Computed values

formula  symmetry  system  functional  E_surf [J m-2]
CuNb2Si2  Immm, No. 71  (1 1 2) surface plane  r2SCAN meta-GGA  1.9
V5C2  C2/c  (11-1) surface  r2SCAN meta-GGA  3.0
RbCuBr2  Cmcm  (112) surface  r2SCAN+rVV10  0.3
N2SiTi3  P63/mmc, No. 194  (10-11) surface plane  r2SCAN meta-GGA  1.9